First-principles data

Compound; Functional; Result
H|Si1Ge1|H at −0.7% strain with 12×10¹² electrons per cm²; our DFT code (LDA, charged gate); "Stark shift of the gap -55 meV; capacitance-equivalent thickness 1.64 nm"
CN|Si3|F with 10×10¹² electrons per cm²; VASP (PBE, rigid bands); "Stark shift of the gap -44 meV; gate voltage -2.45 V; capacitance-equivalent thickness 1.79 nm"
H|Ge1Si2|H at +1.5% strain with 6×10¹² holes per cm²; our DFT code (LDA, rigid bands); Stark shift of the gap 68 meV